Simulation summary

When HfTiC in Cmmm is calculated with MACE-MPA-0 (machine-learned potential) (remark: without LO-TO splitting), the ω_max(Γ) is 524 1/cm. When Al substituting for Ni in CoNiGeSi3 in R3m (1 in 4) is calculated with PET-OMat-S (machine-learned potential), the substitution energy is 2.58 eV.